formula	symmetry	method	formation enthalpy [eV atom⁻¹]
ClNi<sub>2</sub>Sc<sub>2</sub>	R-3m	r2SCAN	-0.81